First-principles data

At the r2SCAN+rVV10 level, a full inhibitor layer of butanethiol (bound by BuSH → C4H9S* + ½ H2) on clean (110) surface of molybdenum (supercell area 1.54 nm², surface density 5.9 molecules per nm²) shows a mean interatomic distance of the S-Mo bonds to the surface of 2.52 Å, a mean net Bader charge of the largest adsorbed fragment per molecule of -0.62 e and a change in the cell's dipole moment from the uninhibited surface (positive if its positive end points outward) of 1.79 e Å.